At the r2SCAN+U and HSE06 level, manganese cordierite Mn2Al4Si5O18 shows a frequency ω of the strongest infrared-active mode of 904 cm⁻¹, an intensity of the strongest IR band of 3501 km/mol, a combined IR intensity of all vibrational modes of 21096 km/mol and a maximum polar-mode LO frequency ωLO of 1229 cm⁻¹.